## rutile SnO2 in P42/mnm, Hg on Sn's site, charge +1, spin 1/2, about C2h symmetry, nucleus: O with 1 Hg at 2.05 Å and 2 Sn at 2.09 to 2.13 Å, 2.65 Å from the atom with the most spin, mean of 2 alike
r2SCAN on HSE06 geometries results
remark: the sign means little, as η is near 1
quadrupolar coupling constant χ of oxygen-17: -10.3 MHz

## ferroelectric orthorhombic hafnium dioxide, (Si_Hf + C_O) complex, charge -1, spin 1/2, on the O site with 4 Hf at a mean 2.18 Å, about C1 symmetry, nucleus: O with 4 Hf at 2.11 to 2.29 Å, 2.75 Å from the atom with the most spin
DD-PBE0 on HSE06 geometries results
remark: this charge is never the stable one; the electron may be partly the host's own; the sign means little, as η is near 1
quadrupolar coupling constant χ of oxygen-17: -1.01 MHz

## alpha-aluminium oxide, Au_Al, charge -1, spin 1/2, about C1 symmetry, nucleus: O with 3 Al at 1.82 to 1.96 Å and 1 Au at 2.26 Å, 2.26 Å from the atom with the most spin
r2SCAN on HSE06 geometries results
quadrupolar coupling constant χ of oxygen-17: 2.02 MHz
Voronoi atomic spin population ρ: 0.109 electrons

## HfZrO4 in Pc, Al on Hf's site next to Ti on Hf's site, polar orthorhombic phase, Hf and Zr in alternate (001) planes, charge -2, spin 1/2, about C1 symmetry, nucleus: O with 2 Zr at 2.09 to 2.22 Å, 1 Al at 2.10 Å and 1 Ti at 2.12 Å, 2.12 Å from the atom with the most spin
HSE06 results
remark: the sign means little, as η is near 1
quadrupolar coupling constant χ of oxygen-17: 0.79 MHz
EFG asymmetry parameter η: 0.99

## hexagonal lanthanum(III) oxide, (N_O + Ge_La) complex, charge +3, spin 1/2, on the O site with 4 La at a mean 2.39 Å, about C1 symmetry, nucleus: O with 1 N at 1.35 Å and 5 La at 2.76 to 3.17 Å, 1.35 Å from the atom with the most spin
r2SCAN on HSE06 geometries results
quadrupolar coupling constant χ of oxygen-17: -11.2 MHz
Voronoi atomic spin population ρ: 0.291 electrons

## zirconium(IV) silicate in I41/amd, (H_i + F_O) complex, charge -1, spin 1/2, about C1 symmetry, nucleus: O with 1 Si at 1.61 Å and 2 Zr at 2.19 Å, 2.19 Å from the atom with the most spin, the higher in isotropic coupling's size of 2 such
DD-PBE0 on HSE06 geometries results
remark: the sign means little, as η is near 1
quadrupolar coupling constant χ of oxygen-17: 2.80 MHz

## quartz (silicon(IV) oxide) in P3221, (Na_i + Ge_Si) complex, charge 0, spin 1/2, about C1 symmetry, nucleus: O with 1 Si at 1.60 Å, 1 Ge at 1.85 Å and 1 Na at 2.19 Å, 1.85 Å from the atom with the most spin
r2SCAN on HSE06 geometries results
remark: this charge is never the stable one
quadrupolar coupling constant χ of oxygen-17: -5.85 MHz
Voronoi atomic spin population ρ: 0.030 electrons

## rutile GeO2 in P42/mnm, Ir on Ge's site, charge 0, spin 1/2, about D2h symmetry, nucleus: O with 2 Ge at 1.86 to 1.89 Å and 1 Ir at 1.97 Å, 1.97 Å from the atom with the most spin, mean of 4 alike
r2SCAN on HSE06 geometries results
quadrupolar coupling constant χ of oxygen-17: 8.00 MHz
Voronoi atomic spin population ρ: 0.038 electrons

## monoclinic gallia, (Ti_Ga + Ge_Ga) complex, charge +1, spin 1/2, on the Ga site with 4 O at a mean 1.84 Å and the Ga site with 6 O at a mean 2.00 Å, about C1 symmetry, nucleus: O with 2 Ga at 1.82 to 1.94 Å and 1 Ti at 2.00 Å, 2.0 Å from the atom with the most spin
r2SCAN on HSE06 geometries results
quadrupolar coupling constant χ of oxygen-17: -3.91 MHz
Voronoi atomic spin population ρ: 0.019 electrons

## monoclinic zirconium oxide, (Ta_Zr + Ga_Zr) complex, charge +1, spin 1/2, about C1 symmetry, nucleus: O with 3 Zr at 2.04 to 2.19 Å, 2.74 Å from the atom with the most spin
DD-PBE0 on HSE06 geometries results
remark: a lower, rearranged state exists; the sign means little, as η is near 1
quadrupolar coupling constant χ of oxygen-17: 1.25 MHz

## magnesium monoxide, (Ti_Mg + N_O) complex, charge +2, spin 1/2, about C2v symmetry, nucleus: O with 1 Ti at 1.98 Å and 5 Mg at 2.14 to 2.28 Å, 2.81 Å from the atom with the most spin, mean of 4 alike
r2SCAN on HSE06 geometries results
quadrupolar coupling constant χ of oxygen-17: -0.77 MHz
Voronoi atomic spin population ρ: 0.021 electrons

## zinc monoxide, (Vac_Zn + S_O) complex, charge -1, spin 1/2, about Cs symmetry, nucleus: O with 4 Zn at 1.96 to 1.99 Å, 3.59 Å from the atom with the most spin, mean of 2 alike
r2SCAN on HSE06 geometries results
remark: this charge is never the stable one
quadrupolar coupling constant χ of oxygen-17: -0.44 MHz
Voronoi atomic spin population ρ: 0.025 electrons

## Si2N2O in Cmc21, F on O's site next to P on Si's site, charge -1, spin 1/2, about C1 symmetry, nucleus: O with 2 Si at 1.59 to 1.62 Å, 2.84 Å from the atom with the most spin
r2SCAN on HSE06 geometries results
remark: this charge is never the stable one
quadrupolar coupling constant χ of oxygen-17: -5.16 MHz
Voronoi atomic spin population ρ: 0.049 electrons

## cubic Y2O3 in Ia-3, N on O's site next to N on O's site, charge +1, spin 1/2, about C2 symmetry, nucleus: O with 4 Y at 2.24 to 2.33 Å, 2.97 Å from the atom with the most spin, mean of 2 alike
r2SCAN on HSE06 geometries results
quadrupolar coupling constant χ of oxygen-17: -1.21 MHz
Voronoi atomic spin population ρ: -0.002 electrons

## C in Fd-3m, O on C's site next to O on C's site, charge +1, spin 1/2, about Cs symmetry, nucleus: O with 2 C at 1.40 Å, part of the defect, 2.03 Å from the atom with the most spin
r2SCAN on HSE06 geometries results
quadrupolar coupling constant χ of oxygen-17: -12.4 MHz
Voronoi atomic spin population ρ: 0.098 electrons

## bixbyite In2O3 in Ia-3, Tc on In's site, charge +3, spin 1/2, on the In site with 6 O at a mean 2.19 Å, about C2 symmetry, nucleus: O with 1 Tc at 1.78 Å and 1 In at 2.40 Å, 1.78 Å from the atom with the most spin, mean of 2 alike
HSE06 results
remark: the sign means little, as η is near 1
quadrupolar coupling constant χ of oxygen-17: -3.46 MHz
EFG asymmetry parameter η: 0.91